DFT results

low-density non-crystalline InGaZnO₄ (mass density 4.75 g/cm³), 11 O atoms (those within 4 Å of the defect) at interstitial H (charge -1; as H on metal; nearest metals In at 1.9 Å, In at 2.1 Å, In at 2.8 Å, In at 2.8 Å and Zn at 2.9 Å)
functional: DFT-r2SCAN
remark: not checked against measurements; a learned potential made the glass; the structure isn't a minimum in HSE06; usually not the lowest form at this charge; without the cell's charged background, about 0.2 eV higher per unit of positive charge
mean initial-state O 1s binding-energy shift (relative to the same atoms without the defect): -0.34 eV